Simulation summary

With r²SCAN on HSE06 geometries, we obtain for Nb on Hf's site in monoclinic HfO2 in P21/c (charge 0, spin 1/2, about C1 symmetry, nucleus: Hf with 7 O at 2.04 to 2.24 Å, 3.41 Å from the atom with the most spin) (remark: hardly checked against measurements for such a metal; the isotropic part lacks core polarization) an isotropic ¹⁷⁷Hf hyperfine coupling a of 21.1 MHz and an axial ¹⁷⁷Hf hyperfine coupling b (A∥ = a + 2b) of 0.37 MHz.